Simulation summary

Calculations on zincblende AlAs (F-43m) ([001]–[110] shear strain: +4.5%) with HSE06@PBE yield a calculated bandgap of 1.9 eV. In the lab, unstrained AlAs (F-43m) shows a band gap of 2.2 eV (298 K).